DFT results

crystal & symmetry & system & functional & calculated E$_{gap}$ [eV] \\
\hline
CdIn4P4Se & R3m & (11-20) surface, 8.4 Å film & mBEEF & 1.63 \\